HSE06 (partly with r2SCAN force constants) + T-matrix and Boltzmann transport run on 4H-SiC (P63mc), Al on C's site, 4H polytype, hexagonal (h) C site, charge +1, 2 unpaired electrons, no free-carrier scattering, 1e20 defects/cm³, averaged over directions (remark: the same calculation in r2SCAN missed its lab check on dopants that give free carriers; the defect's scattering is probably a little low; leaves out scattering by the defect's spin or reorientation; from a small supercell, whose images affect the defect strongly) finished: lattice thermal conductivity at 300 K (free paths limited by boundaries to 20 nm) = 22.7 W/(m K), lattice thermal conductivity at 300 K (free paths limited by boundaries to 100 nm) = 44.3 W/(m K), lattice thermal conductivity at 300 K (free paths limited by boundaries to 1000 nm) = 75.6 W/(m K)